Calculated properties

[r²SCAN molecular dynamics] bare W(100), one impact of a neutral 8 eV He atom, incident along the normal, on a line that passes 0.53 Å from W at the top and 1.73 Å from W 1.5 Å below the top, slab at 0 K (remark: one trajectory, not a mean): final kinetic energy E_k of the atoms left behind after a 100 fs simulation = 0.16 eV, final potential energy gain after 100 fs = 0.30 eV, cumulative energy removed by heat-bath damping at the end of the run (t = 100 fs) = 0.01 eV
[r²SCAN molecular dynamics] clean Pt(111) surface, one impact of a neutral 4 eV Xe atom, incident at 45° from the normal, on a line that passes 1.08 Å from Pt at the top and 1.87 Å from Pt at the top, slab at 0 K (remark: one trajectory, not a mean): final kinetic energy E_k of the atoms left behind after a 461 fs simulation = 0.44 eV, final potential energy gain after 461 fs = 0.71 eV, cumulative energy removed by heat-bath damping at the end of the run (t = 461 fs) = 0.35 eV
[r²SCAN molecular dynamics] p(2×2) asymmetric-dimer model of clean Si(100), one impact of a neutral 50 eV Ar atom, incident along the normal, on a line that passes 1.79 Å from Si at the top and 0.84 Å from Si 1.4 Å below the top, slab at 0 K (remark: one trajectory, not a mean): final kinetic energy E_k of the atoms left behind after a 429 fs simulation = 10.01 eV, final potential energy gain after 429 fs = 21.92 eV, cumulative energy removed by heat-bath damping at the end of the run (t = 429 fs) = 14.57 eV
[r²SCAN molecular dynamics] rearranged form of amorphous SiO2 with F, one impact of a neutral 5 eV F atom, incident along the normal, aimed at a point 0.1 Å from the highest Si atom, on a line that passes 0.89 Å from F 0.8 Å above the top and 0.10 Å from Si 0.4 Å below the top, slab at 0 K (remark: one trajectory, not a mean; a learned potential made the glass): final kinetic energy E_k of the atoms left behind after a 236 fs simulation = 2.90 eV, final potential energy gain after 236 fs = 1.45 eV, cumulative energy removed by heat-bath damping at the end of the run (t = 236 fs) = 0.61 eV
[r²SCAN molecular dynamics] (0001) facet of a graphite crystal, one impact of a neutral 42 eV Ar atom, incident along the normal, on a line that passes 0.08 Å from C at the top and 1.36 Å from C at the top, slab at 0 K (remark: one trajectory, not a mean): final kinetic energy E_k of the atoms left behind after a 264 fs simulation = 13.15 eV, final potential energy gain after 264 fs = 12.12 eV, cumulative energy removed by heat-bath damping at the end of the run (t = 264 fs) = 10.53 eV
[r²SCAN molecular dynamics] GaN(0001), with three Cl for every four top Ga atoms, one impact of a neutral 25 eV Ne atom, incident along the normal, on a line that passes 1.42 Å from Cl 1.8 Å above the top and 0.16 Å from Ga 0.1 Å below the top, slab at 0 K (remark: one trajectory, not a mean): final kinetic energy E_k of the atoms left behind after a 285 fs simulation = 6.61 eV, final potential energy gain after 285 fs = 6.79 eV, cumulative energy removed by heat-bath damping at the end of the run (t = 285 fs) = 2.68 eV
[r²SCAN molecular dynamics] clean Mo(110) surface, one impact of a neutral 5 eV F atom, incident along the normal, aimed at a point 0.1 Å from the highest Mo atom, on a line that passes 0.10 Å from Mo at the top and 1.47 Å from Mo 2.1 Å below the top, slab at 0 K (remark: the total energy wasn't well conserved; one trajectory, not a mean): final kinetic energy E_k of the atoms left behind after a 111 fs simulation = 0.99 eV, final potential energy gain after 111 fs = 2.17 eV, cumulative energy removed by heat-bath damping at the end of the run (t = 111 fs) = 0.02 eV
[r²SCAN molecular dynamics] clean Cu(111) surface, one impact of a neutral 35 eV Ar atom, incident along the normal, aimed at a point 0.1 Å from the highest Cu atom, on a line that passes 0.10 Å from Cu at the top and 1.36 Å from Cu 2.1 Å below the top, slab at 0 K (remark: one trajectory, not a mean): final kinetic energy E_k of the atoms left behind after a 176 fs simulation = 7.24 eV, final potential energy gain after 176 fs = 15.39 eV, cumulative energy removed by heat-bath damping at the end of the run (t = 176 fs) = 8.15 eV
[r²SCAN molecular dynamics] chlorinated monoclinic HfO2(-111), with 2.3 terminal Cl and 6.9 bridging Cl per nm², one impact of a neutral 25 eV Ar atom, incident along the normal, on a line that passes 0.48 Å from Cl 1.1 Å above the top and 1.72 Å from Hf 0.6 Å below the top, slab at 0 K (remark: one trajectory, not a mean): final kinetic energy E_k of the atoms left behind after a 418 fs simulation = 7.60 eV, final potential energy gain after 418 fs = 7.86 eV, cumulative energy removed by heat-bath damping at the end of the run (t = 418 fs) = 8.16 eV
[r²SCAN molecular dynamics] Si0.5Ge0.5(100)-2×1 passivated with one chlorine atom per dimer atom, one impact of a neutral 25 eV Ar atom, incident along the normal, aimed at a point 0.1 Å from the highest atom, which is Cl, on a line that passes 0.10 Å from Cl 2.0 Å above the top and 0.75 Å from Ge at the top, slab at 0 K (remark: one trajectory, not a mean): final kinetic energy E_k of the atoms left behind after a 498 fs simulation = 5.59 eV, final potential energy gain after 498 fs = 13.12 eV, cumulative energy removed by heat-bath damping at the end of the run (t = 498 fs) = 4.99 eV
[r²SCAN molecular dynamics] ML MoS2, one impact of a neutral 25 eV Ar atom, incident along the normal, aimed at a point 0.1 Å from the middle of the widest gap between the top atoms, on a line that passes 1.73 Å from S at the top and 1.87 Å from S at the top, slab at 0 K (remark: one trajectory, not a mean): final kinetic energy E_k of the atoms left behind after a 600 fs simulation = 7.13 eV, final potential energy gain after 600 fs = 7.76 eV, cumulative energy removed by heat-bath damping at the end of the run (t = 600 fs) = 4.91 eV
[r²SCAN molecular dynamics] Si3N4 (amorphous, rearranged, with NH2 and NH), one impact of a neutral 25 eV Ar atom, incident along the normal, on a line that passes 1.12 Å from N 4.2 Å below the top and 0.41 Å from Si 5.2 Å below the top, slab at 0 K (remark: the total energy wasn't well conserved; one trajectory, not a mean; a learned potential made the glass): final kinetic energy E_k of the atoms left behind after a 301 fs simulation = 4.57 eV, final potential energy gain after 301 fs = 5.32 eV, cumulative energy removed by heat-bath damping at the end of the run (t = 301 fs) = 12.39 eV